DFT results

crystal  symmetry  system  theory  remark  result
PdSi (palladium monosilicide)  Pnma  freestanding 0.17 nm thick membrane with (010) surface orientation, made, 1-atom-thick layer  RPBE on rescaled r2SCAN geometries  this method missed its lab check on elements' work functions; as cut, the layer is separate chains rather than a bonded sheet; partly reconstructed from the ideal cut  work function Φ 4.54 eV
amorphous mixed oxide of indium, gallium and zinc in the atomic proportions 1:3:6  -  O atom (bonded to 1 Ga and 2 Zn; 3.59 Å from the defect) at an O vacancy holding one H (charge -1; as H on metal; the missing O was bonded to 1 Ga and 3 Zn; nearest metals Ga at 1.8 Å, Zn at 2.0 Å, Zn at 2.0 Å, Zn at 2.6 Å and In at 3.3 Å)  LAK on r2SCAN geometries  such values missed their lab check; a learned potential made the glass; it may ionize in a larger cell; metals trap two of the electrons, and in HSE06 such forms are almost never as stable as charge +1  C_Q(¹⁷O) 5.10 MHz